formula	symmetry	functional	density of states within about 0.2 eV of the Fermi energy [states/eV per atom]
monoclinic Zr2GeSi2	C2/c	r2SCAN meta-GGA	0.299